Computed values

r²SCAN predicts that LiAl5S4Se4 (P-42m, No. 111) has a formation energy from the elements of -1.2 eV atom⁻¹. HISS gives a neutral Y vacancy in LaYRu2Zn (Imm2) (30-atom cell) a D(E) averaged from about 0.4 eV below to about 0.4 eV above EF of 0.427 states/eV per atom. PET-OMat-S (machine-learned potential) predicts that Cd_Al (next to 10 Al and 3 Co) in Co2Al5 intermetallic (P6_3/mmc, No. 194) (1 out of 20) has a substitutional energy of 1.1 eV. r²SCAN gives O_N (site 1 of 2) in Al4N3P (Cmc2_1, No. 36) (1 out of 18) (remark: doubtful) a calculated largest energy gap near the Fermi level of 0.921 eV. r²SCAN gives the (10-10) surface of LaPdAg2In4 (R-3m) (5.4 Å film) a D(E) averaged from about 0.2 eV below to about 0.2 eV above EF of 0.515 states/eV per atom. GGA-PBEsol gives the (10-10) surface of Mg3Y3Rh2Zn intermetallic (P-62m, No. 189) (19.2 Å thick) a D(E) averaged from about 0.2 eV below to about 0.2 eV above EF of 0.687 states/eV per atom. PET-OMat-S (machine-learned potential) predicts that Va_Sb[0] in InSbGeTe4 (R3m, No. 160) (28 atoms per supercell, pure elements as reference) (remark: doubtful: it includes the strain energy of another functional's geometry) has an E_form of 1.3 eV. r²SCAN gives Zn_Ni in Co3Ni3Cu intermetallic (P6_3/m, No. 176) (1 out of 12) a D(E) averaged from about 0.4 eV below to about 0.4 eV above EF of 0.895 states/eV per atom, a DOS spin polarization near EF of -67.29 %, a cell spin magnetic moment of 30.37 μB and a largest atomic spin magnetic moment of 2.007 μB. MACE-MPA-0 (machine-learned potential) predicts that Va_Ge[0] (next to 5 Ge, 3 Mo and 2 Ti) in titanium molybdenum germanide (TiMoGe4) (C2/m, No. 12) (36 atoms per supercell, pure elements as reference) has an E_form of 1.0 eV. HSE06 gives a (100)-oriented film of Zr4PtCu intermetallic (approximately 10 Å thick, with Ti on the outermost Zr sites) a D(E) averaged from about 0.2 eV below to about 0.2 eV above EF of 0.972 states/eV per atom. r2SCAN+rVV10+SOC predicts that Pd_Au in Ni2AuSn4 intermetallic (R-3m, No. 166) (1 out of 4) has a D(E) averaged from about 0.4 eV below to about 0.4 eV above EF of 0.346 states/eV per atom. MACE-MPA-0 (machine-learned potential) gives O_S in gold gallium sulfide (AuGaS2) (R-3m, No. 166) (1 out of 14) a substitutional energy of -1.1 eV.